sixfold-coordinated site on GaF3(01-12), reaction GaCl* + F* + SiCl4(g) → GaCl2* + SiFCl3(g) at a top Ga atom (originally bonded to 6 F), lateral cell area of 2.01 nm²
functional: rev-vdW-DF2//r²SCAN+rVV10
remark: not checked against measurements; a state may be metastable
ΔE_rxn for the ligand-uptake step: -0.34 eV

tetragonal (P42/nmc) ZrO2 with Al on 12.5% of the cation sites and Mo on 6.25% of the cation sites, stress-free, one quasi-random Zr26Al4Mo2O64 cell
functional: DFT-HSE06
remark: not checked against measurements; the tetragonal cell is distorted, and is tetragonal only on average
mean optical dielectric constant: 4.61